DFT results

Sn<sub>2</sub>CoZnS<sub>4</sub> in P4/mmm, No. 123 by PET-OMat-S (machine-learned potential) -> formation energy per atom -0.2 eV atom⁻¹